IrFeMn₂ in P3₁21, no. 152, (0001) surface plane by r2SCAN -> surface energy 1.95 J m⁻²
Fe₅Mn₂ in P1̄, no. 2, (100) surface plane by r2SCAN -> surface energy 2.25 J m⁻²
NaSbO₃ in Pm3̄m, no. 221, (211) surface plane by r2SCAN -> surface energy 1.22 J m⁻²
TcTi₂Mn₃O₉ in P3c1, no. 158, (011̄3) surface plane by r²SCAN+U -> surface energy 1.37 J m⁻²
Al₂SiTe in I4̄2d, no. 122, (102) surface plane by r²SCAN+rVV10 -> surface energy 0.88 J m⁻²
HfTa2CoB3 in Cmcm, (001) surface by r2SCAN -> surface energy 3.02 J m⁻²
RuFeY in Imma, no. 74, (121) surface plane by r2SCAN -> surface energy 1.80 J m⁻²
FePd2Au in P4/mmm, (212) surface by r2SCAN -> surface energy 1.62 J m⁻²
SiB₅C in C2/m, no. 12, (111̄) surface plane by r2SCAN (remark: may be polar) -> surface energy 2.92 J m⁻²
Be₂SiO₄ in I4̄, no. 82, (110) surface plane by r2SCAN (remark: may be polar) -> surface energy 3.01 J m⁻²
Mn₂NaNS in P4mm, no. 99, (102) surface plane by r2SCAN (remark: may be polar) -> surface energy 0.70 J m⁻²
MoO₂I₂ in C2/c, no. 15, (110) surface plane by r²SCAN+D4 -> surface energy 0.20 J m⁻²
Ir₈Co₈Sc₆Si₇ in Fm3̄m, no. 225, (311) surface plane by r2SCAN -> surface energy 2.22 J m⁻²
AlFe₃Nb₂ in P6₃/mmc, no. 194, (101̄1) surface plane by r2SCAN -> surface energy 2.63 J m⁻²
MgCaTe₂ in R3̄m, no. 166, (101̄4) surface plane by r2SCAN -> surface energy 0.30 J m⁻²
Co₂Pa in I4₁/amd, no. 141, (112) surface plane by r2SCAN -> surface energy 1.14 J m⁻²
AlMnTh in Imma, no. 74, (103) surface plane by r2SCAN -> surface energy 1.40 J m⁻²
Ca₂SiO₄ in Pc, no. 7, (001) surface plane by r2SCAN -> surface energy 0.62 J m⁻²
SnHf₂O₂ in I4/mmm, no. 139, (112) surface plane by r2SCAN -> surface energy 1.17 J m⁻²
Al₈Cr₂Mo in C2/m, no. 12, (312̄) surface plane by r2SCAN -> surface energy 1.35 J m⁻²
SnNi₉ in P4/m, no. 83, (121) surface plane by r2SCAN -> surface energy 1.74 J m⁻²
Fe₆CaO₁₀ in P1̄, no. 2, (100) surface plane by r²SCAN+U -> surface energy 1.16 J m⁻²
BiTlKF₆ in P2₁/c, no. 14, (311) surface plane by r2SCAN -> surface energy 0.26 J m⁻²
VP in I4₁md, no. 109, (101) surface plane by r2SCAN -> surface energy 2.22 J m⁻²
BiNbTa₆ in Pmm2, no. 25, (100) surface plane by r2SCAN -> surface energy 2.16 J m⁻²
Si7C in P-43m, (311) surface by r2SCAN -> surface energy 1.31 J m⁻²
HfCuCsS₃ in P2₁/m, no. 11, (101̄) surface plane by r2SCAN -> surface energy 0.36 J m⁻²
Cs₃SiTe₃ in C2/m, no. 12, (110) surface plane by r2SCAN (remark: may be polar) -> surface energy 0.24 J m⁻²
AgSbTe in P2₁/c, no. 14, (001) surface plane by r²SCAN+rVV10 -> surface energy 0.38 J m⁻²
RuVAs in F4̄3m, no. 216, (331) surface plane by r2SCAN (remark: may be polar) -> surface energy 1.87 J m⁻²
Al₄Ni₃Tc₇V₇B₁₄ in Amm2, no. 38, (111) surface plane, non-spin-polarized by r2SCAN -> surface energy 2.47 J m⁻²
Mo₂Ti₆Ge in R3̄, no. 148, (0001) surface plane by r2SCAN -> surface energy 1.89 J m⁻²